Within transition-state theory on HSE06-D3(BJ)//r²SCAN+rVV10, the reaction [C4H10O3Si]H* + RuO4 → [C4H10O3Si]ORuO2(OH)* at a full inhibitor layer of butyltrihydroxysilane (bound by Si(nBu)(OH)3 + NH2* → SiC4H11O3* + NH3; 3.4 per nm²) on a-Si3N4 with 4.3 NH2/nm² and 4.3 NH/nm² (A = 1.16 nm², P = 10 Pa) (remark: not checked against measurements; its edge-sharing tetrahedra may be unusually reactive; its electronic state is in doubt; one patch of a glass that a learned potential made; the slab has a lower form; with estimated vibrations) is found to have an Arrhenius activation energy for reaction from the adsorbed state (250 °C) of 0.69 eV, a common logarithm of the forward reaction rate coefficient (per second, from the adsorbed state) at 250 °C of 5.4, a log10(k_rev/s⁻¹) at 250 °C of -10.0 and a lg of the reactive collision probability at the surface at 250 °C of -7.2.
The reaction [C2H6N]* + Ru(dmbd)(CO)3 → [C2H6N]Ru(dmbd)(CO)2* + CO (Ru(dmbd)(CO)3 = tricarbonyl(2,3-dimethylbutadiene)ruthenium) at a full inhibitor layer of bis(dimethylamino)dimethylsilane (bound by SiMe2(NMe2)2 → SiC4H12N* + C2H6N*; 1.1 per nm²), less one molecule per cell, on bare TiN(100) (1.78 nm² cell, gas at 10 Pa) was studied in transition-state theory on optB88-vdW//r²SCAN+rVV10 (remark: not checked against measurements; a lower path may exist; from a constrained structure, not a true saddle; with estimated vibrations), where its Arrhenius activation energy for reaction from the adsorbed state (250 °C) equals 2.91 eV, its common logarithm of the forward reaction rate coefficient (per second, from the adsorbed state) at 250 °C equals -15.0, its log10(k_rev/s⁻¹) at 250 °C equals 4.6 and its lg of the reactive collision probability at the surface at 250 °C equals -20.9.
Within transition-state theory on rev-vdW-DF2//r²SCAN+rVV10, the reaction O-H* + Hf(NMe2)4 → O-Hf(NMe2)3* + HNMe2 (Hf(NMe2)4 = tetrakis(dimethylamido)hafnium) at a full inhibitor layer of ethanol (bound by EtOH + OH* → C2H5O* + H2O; 3.4 per nm²), less one molecule per cell, on amorphous MoO3 with an OH density of 4.1 nm⁻², as a model of native Mo oxide (A = 1.46 nm², P = 10 Pa) (remark: not checked against measurements; a structure isn't fully relaxed; from a constrained structure, not a true saddle; its electronic state is in doubt; may be too low, as electrons probably enter the slab's coarsely sampled conduction band; one patch of a glass that a learned potential made; the true top may be higher; with estimated vibrations) is found to have an Arrhenius activation energy for reaction from the adsorbed state (250 °C) of 0.20 eV and a common logarithm of the forward reaction rate coefficient (per second, from the adsorbed state) at 250 °C of 11.2.
The reaction O-H* + Hf(OtBu)4 → O-Hf(OtBu)3* + tBuOH (Hf(OtBu)4 = tetrakis(tert-butoxo)hafnium) at a full inhibitor layer of bis(dimethylamino)dimethylsilane (bound by SiMe2(NMe2)2 + H* → SiC4H12N* + C2H7N; 1.7 per nm²), less one molecule per cell, on a-HfO2 (6.7 OH/nm²) (A = 1.19 nm², P = 10 Pa) was studied in transition-state theory on HSE06-D3(BJ)//r²SCAN+rVV10 (remark: not checked against measurements; crowded by its periodic images; one patch of a glass that a learned potential made; with estimated vibrations), where its Arrhenius activation energy for reaction from the adsorbed state (250 °C) equals 0.39 eV and its common logarithm of the forward reaction rate coefficient (per second, from the adsorbed state) at 250 °C equals 5.8.
Within transition-state theory on optB88-vdW//r²SCAN+rVV10, the reaction Ru(EtCp)2 → C14H17Ru* + H* (by C-H scission; Ru(EtCp)2 = bis(ethylcyclopentadienyl)ruthenium) at a full inhibitor layer of iodoethane (bound by EtI → C2H4* + I* + ½ H2; 2.5 per nm²), less one molecule per cell, on clean ruthenium (0001) surface (A = 1.57 nm², P = 10 Pa) (remark: not checked against measurements; with estimated vibrations) is found to have an Arrhenius activation energy for reaction from the adsorbed state (250 °C) of 0.27 eV, a common logarithm of the forward reaction rate coefficient (per second, from the adsorbed state) at 250 °C of 10.5, a log10(k_rev/s⁻¹) at 250 °C of 6.4 and a lg of the reactive collision probability at the surface at 250 °C of 0.0.
Within transition-state theory on ωB97M-V//r²SCAN+rVV10, the reaction O-H* + Ru(cymene)(chd) → O-Ru(cymene)(chd·H)* (Ru(cymene)(chd) = (1,3-cyclohexadiene)(p-cymene)ruthenium) at a full inhibitor layer of (dimethylamino)trimethylsilane (bound by SiMe3(NMe2) + H* → SiC3H9* + C2H7N; 2.8 per nm²), less one molecule per cell, on a-SiO2 (4.1 OH/nm²) (A = 1.45 nm², P = 10 Pa) (remark: not checked against measurements; an unconfirmed saddle; one patch of a glass that a learned potential made; the slab has a lower form; with estimated vibrations) is found to have an Arrhenius activation energy for reaction from the adsorbed state (250 °C) of 1.16 eV, a common logarithm of the forward reaction rate coefficient (per second, from the adsorbed state) at 250 °C of 0.8, a log10(k_rev/s⁻¹) at 250 °C of 8.8 and a log10 of the forward turnover frequency in s⁻¹ at 250 °C, neglecting the reverse reaction of -4.9.
The reaction O-H* + MoO2Cl2 → O-MoO2Cl* + HCl at a full inhibitor layer of CF3COOH (bound by CF3COOH + OH* → C2O2F3* + H2O; 3.6 per nm²) on a-Al2O3 (7.2 OH/nm²) (A = 1.11 nm², P = 10 Pa) was studied in transition-state theory on HSE06-D3(BJ)//r²SCAN+rVV10 (remark: not checked against measurements; an unconfirmed saddle; one patch of a glass that a learned potential made; the slab has a lower form; with estimated vibrations), where its Arrhenius activation energy for reaction from the adsorbed state (400 °C) equals 1.53 eV, its common logarithm of the forward reaction rate coefficient (per second, from the adsorbed state) at 400 °C equals 1.7 and its lg of the reactive collision probability at the surface at 400 °C equals -10.8.
Within transition-state theory on r²SCAN+rVV10, the reaction [C5H7O2]* + Ru(tmm)(CO)3 → [C5H7O2]Ru(tmm)(CO)2* + CO (Ru(tmm)(CO)3 = tricarbonyl(trimethylenemethane)ruthenium) at a full inhibitor layer of acetylacetone (enol) (bound by Hacac + OH* → C5H7O2* + H2O; 2.8 per nm²) on Cu2O(100) model of the Cu native oxide, with 5.6 bridging OH sites per nm² (A = 1.43 nm², P = 10 Pa) (remark: not checked against measurements; an unconfirmed saddle; with estimated vibrations) is found to have an Arrhenius activation energy for reaction from the adsorbed state (250 °C) of 2.16 eV, a log₁₀ of the Arrhenius prefactor for the surface reaction starting from the adsorbed state, in s⁻¹, at 250 °C of 12.4, a common logarithm of the forward reaction rate coefficient (per second, from the adsorbed state) at 250 °C of -8.5, a log10(k_rev/s⁻¹) at 250 °C of 4.7 and a lg of the reactive collision probability at the surface at 250 °C of -23.1.
The reaction Mo(PhEt)2 → C16H19Mo* + H* (by C-H scission; Mo(PhEt)2 = bis(ethylbenzene)molybdenum) at a full inhibitor layer of aniline (bound by aniline → C6H6N* + ½ H2; 2.0 per nm²), less one molecule per cell, on clean tungsten (110) surface (A = 1.48 nm², P = 10 Pa) was studied in transition-state theory on r²SCAN+rVV10 (remark: not checked against measurements; with estimated vibrations), where its Arrhenius activation energy for reaction from the adsorbed state (250 °C) equals 0.28 eV, its log₁₀ of the Arrhenius prefactor for the surface reaction starting from the adsorbed state, in s⁻¹, at 250 °C equals 13.1, its common logarithm of the forward reaction rate coefficient (per second, from the adsorbed state) at 250 °C equals 10.4 and its log10(k_rev/s⁻¹) at 250 °C equals 9.2.
Within transition-state theory on optB88-vdW//r²SCAN+rVV10, the reaction MoO2Cl2 → MoO2Cl* + Cl* at a full inhibitor layer of ethanol (bound by EtOH → C2H5O* + H*; 5.1 per nm²), less one molecule per cell, on clean (001) surface of C54-TiSi2 (A = 1.57 nm², P = 10 Pa) (remark: not checked against measurements; an unconfirmed saddle; other bonds change too; the inhibitors move aside, over an unknown barrier; the slab has a lower form; with estimated vibrations) is found to have an Arrhenius activation energy for reaction from the adsorbed state (400 °C) of 0.79 eV, a common logarithm of the forward reaction rate coefficient (per second, from the adsorbed state) at 400 °C of 7.3, a log10(k_rev/s⁻¹) at 400 °C of 3.7 and a log10 of the forward turnover frequency in s⁻¹ at 400 °C, neglecting the reverse reaction of 4.2.
Within transition-state theory on optB88-vdW//r²SCAN+rVV10, the reaction B2H6 → B2H5* + H* on clean Si(100)-p(2×2) with buckled dimers (A = 1.18 nm², P = 10 Pa) (remark: r2SCAN+rVV10 missed its lab check on sticking probabilities; a lower path may exist; other bonds change too) is found to have an Arrhenius activation energy for reaction from the adsorbed state (250 °C) of 0.04 eV, a common logarithm of the forward reaction rate coefficient (per second, from the adsorbed state) at 250 °C of 11.3, a log10(k_rev/s⁻¹) at 250 °C of -0.1 and a log10 of the forward turnover frequency in s⁻¹ at 250 °C, neglecting the reverse reaction of 3.9.
Within transition-state theory on optB88-vdW//r²SCAN+rVV10, the reaction MoCl5 → MoCl4* + Cl* at a full inhibitor layer of trimethoxy(propyl)silane (bound by Si(nPr)(OMe)3 → SiC6H15O3* + ½ H2; 1.8 per nm²) on clean platinum (111) surface (A = 1.67 nm², P = 10 Pa) (remark: not checked against measurements; from a constrained structure, not a true saddle; its electronic state is in doubt; the adsorbed precursor is ionized, so this holds only at about one per cell; the inhibitors move aside, over an unknown barrier; the rate leaves out the wait in a deeper state, so may be far too fast; the top may be a constrained point on the way into the layer; with estimated vibrations) is found to have an Arrhenius activation energy for reaction from the adsorbed state (400 °C) of 0.51 eV, a common logarithm of the forward reaction rate coefficient (per second, from the adsorbed state) at 400 °C of 8.4 and a log10 of the forward turnover frequency in s⁻¹ at 400 °C, neglecting the reverse reaction of 4.0.
The reaction Ru(dmbd)(CO)3 → Ru(dmbd)(CO)2* + CO (Ru(dmbd)(CO)3 = tricarbonyl(2,3-dimethylbutadiene)ruthenium) on AlN(0001) with 3/4 ML NH2 and 1/4 ML NH3 on the top-layer Al atoms (A = 1.00 nm², P = 10 Pa) was studied in transition-state theory on r²SCAN+rVV10 (remark: this method missed its lab check on sticking probabilities; a lower path may exist; the polar slab has an unscreened field; the saddle may be that of another motion), where its Arrhenius activation energy for reaction from the adsorbed state (250 °C) equals 1.88 eV, its log₁₀ of the Arrhenius prefactor for the surface reaction starting from the adsorbed state, in s⁻¹, at 250 °C equals 14.2, its common logarithm of the forward reaction rate coefficient (per second, from the adsorbed state) at 250 °C equals -3.9, its log10(k_rev/s⁻¹) at 250 °C equals 6.8 and its lg of the reactive collision probability at the surface at 250 °C equals -16.4.
The reaction O-H* + MoOCl4 → O-MoOCl3* + HCl on Ru(0001) surface covered by disordered RuO2 with 3.8 OH/nm² (Ru native-oxide model) (A = 1.57 nm², P = 10 Pa) was studied in transition-state theory on optB88-vdW//r²SCAN+rVV10 (remark: r2SCAN+rVV10 missed its lab check on sticking probabilities; includes a rearrangement of the surface; its electronic state is in doubt; one patch of a glass that a learned potential made; other bonds change too; with estimated vibrations), where its Arrhenius activation energy for reaction from the adsorbed state (250 °C) equals 0.79 eV and its common logarithm of the forward reaction rate coefficient (per second, from the adsorbed state) at 250 °C equals 5.4.